DFT results

Q: What does DFT (r2SCAN) give for AlN (aluminum nitride) in P6<sub>3</sub>mc (wurtzite, uniaxial strain perpendicular to the (10-10) plane, in-plane lattice parameters fixed)?
A: The tensile stress (true) at 1.2% extension is 4.85 GPa, the tensile stress (true) at 3% extension is 11.8 GPa, the tensile stress (true) at 6% extension is 22.4 GPa, the tensile stress (true) at 9% extension is 31.6 GPa, the tensile stress (true) at 12% extension is 39.2 GPa and the tensile stress (true) at 15% extension is 44.8 GPa.